Calculated properties

We ran DFT (PBE) on the ilmenite-type zinc metatitanate (0001) surface [No. 148] (t_film = 9.2 Å) (remark: doubtful: it includes the strain energy of another functional's geometry) and found that its surface energy is 0.54 J/m2. When the ordered Hg0.5Zn0.5Se0.5Te0.5 (11-20) surface [No. 160] (t_film = 4.3 Å) is calculated with HSEsol, the ionization potential is 6.00 eV. We ran DFT (PBEsol) on double perovskite Rb2AgSbCl6 and found that its density is 3.514 g/cm³, its mean distance to the nearest neighbour is 2.842 Å, its lattice constant a is 10.51 Å and its mean distance from Rb to its 12 nearest neighbours is 3.714 Å. We ran PET-OMat-S+D3(BJ) (machine-learned potential) on Bi substituting for Te in Ga4TeSe2S [P3m1] (1 in 4) and found that its substitution energy is 1.22 eV. When the AgTlSe (010) surface [No. 62] (t_film = 11.5 Å) is calculated with r2SCAN meta-GGA, the surface energy is 0.30 J/m2. We ran DFT (PBEsol) on the half-Heusler YAuSn (110) surface (t_film = 4.7 Å) and found that its surface energy is 1.26 J/m2. When the HfZr2N3 (10-10) surface [No. 164] (t_film = 5.6 Å) is calculated with DFT (PBEsol), the mean distance to the nearest neighbour is 2.072 Å, the distance between the film's outermost nuclei is 4.231 Å and the shortest distance between two atoms is 2.024 Å. We ran PET-OMAD-S (machine-learned potential) on ZrNbCN [No. 156] (remark: without LO-TO splitting) and found that its highest zone-center phonon is 702 cm-1. When a neutral N interstitial in Al2NP [R3m] (28-atom cell) is calculated with DFT (PBEsol) (remark: doubtful: the moment doesn't fit the electron count, so bands are partly filled on this k-mesh), the net spin moment of the cell is 0.547 μB and the largest spin moment on one atom is 0.045 μB. When aluminum chloride [No. 12] is calculated with DFT-LDA, the formation energy is -1.91 eV/atom. When AlCl3 (C2/m) is measured, the formation enthalpy is -694 kJ/mol (298 K). When a neutral Zn-site vacancy (site 1 of 3) in ordered Mg0.25Zn0.75S [No. 156] (32-atom simulation cell, with respect to the elemental phases) is calculated with r2SCAN meta-GGA (remark: doubtful: it includes the strain energy of another functional's geometry), the formation energy is 4.63 eV. We ran DFT-LDA on a neutral Al-site vacancy in wurtzite aluminum phosphide (supercell of 36 atoms, under aluminum-rich conditions) (remark: doubtful: it includes the strain energy of another functional's geometry) and found that its formation energy is 5.36 eV. We ran r2SCAN meta-GGA on scandium diboride [No. 65] and found that its density of states within about 0.4 eV of the Fermi level is 0.266 states/eV per atom. When the ordered In0.2Al0.8P (11-20) surface [No. 160] (t_film = 7.8 Å) is calculated with r2SCAN meta-GGA, the calculated band gap is 1.67 eV. We ran PET-OMat-S (machine-learned potential) on a Sb atom occupying a Ge lattice site in zinc-blende Si0.5Ge0.5 (on 1 of 16 sublattice sites) and found that its substitution energy is 0.74 eV. We ran r2SCAN meta-GGA on InGaSb2 [P3m1] (remark: doubtful: it includes the strain energy of another functional's geometry) and found that its formation energy is -0.20 eV/atom. When a neutral Zn-on-Hg antisite in Mg2HgZnO4 [Amm2] (32-atom cell) is calculated with r²SCAN+rVV10, the calculated widest gap near the Fermi level is 1.223 eV and the calculated gap between filled and empty levels is 1.223 eV. We ran DFT (PBE) on the (10-10) surface of Sc2InN3 [P-3m1] (5.6 Å film) and found that its work function is 2.15 eV. We ran DFT (PBEsol) on ordered In0.125Ga0.5Al0.375Sb0.125As0.875 [No. 6] and found that its formation energy is -0.29 eV/atom. We ran DFT-LDA on an ultrathin sheet of BiSbSe3 and found that its electron affinity is 5.30 eV. When an O atom occupying a P lattice site in niobium phosphide [No. 194] (x_O = 5.56%) is calculated with DFT (PBEsol), the density of states within about 0.4 eV of the Fermi level is 0.405 states/eV per atom. When ordered NiGe0.25Si0.75 [No. 25] is calculated with r2SCAN meta-GGA, the density of states within about 0.4 eV of the Fermi level is 0.293 states/eV per atom. We ran LAK on the (001) surface of altaite (lead telluride) (t_film = 12.9 Å) (remark: doubtful: the k-points may have missed a band edge, or a crossing of bands) and found that its ionization potential is 4.63 eV. When PbTe (Fm-3m) is measured, the ionisation energy is 4.9 eV (photoemission threshold). When Au4PbSiP4 [Amm2] is calculated with DFT (PBEsol), the density of states within about 0.4 eV of the Fermi level is 0.288 states/eV per atom.